Computed values

BaSrAl4 (space group Imm2, No. 44) by rev-vdW-DF2 (remark: doubtful: it includes the strain energy of another functional's geometry) -> enthalpy of formation -0.32 eV per atom
PbZn3SSe3 (space group P3m1), on the lattice of CdZn3SSe3 by DFT (r2SCAN) -> lowest optical-branch frequency at the BZ center (negative for an imaginary mode) -30.61 cm⁻¹
Ni3MgC (space group Pm-3m, No. 221) by hybrid DFT (HSE06) (remark: doubtful: the cells may be in different spin or electronic states, so their differences needn't come from the stated change) -> V/N 10.8 Å^3/atom
CrTaAs2 (space group P-3m1) by DFT-PBEsol -> enthalpy of formation -0.29 eV per atom